Computed values

interstitial H in amorphous In-Ga-Sn-Zn oxide (In:Ga:Sn:Zn = 2:1:1:2), charge -1, with H bonded to Ga at 1.54 Å, and 2.40 Å from the nearest O
functional: r2SCAN
remark: a learned potential made the glass; this method's wavenumbers just missed their lab check
top harmonic frequency among the H vibrations: 2036 cm^-1
QTAIM charge of H: -0.41 e

V_O+H complex in a-InSiO with In:Si = 14:1, H attached to In (1.83 Å) and a second In (2.03 Å), 2.68 Å from the closest O, charge state q = -1
functional: r2SCAN
remark: a learned potential made the glass; this method's wavenumbers just missed their lab check
top harmonic frequency among the H vibrations: 1586 cm^-1
QTAIM charge of H: -0.49 e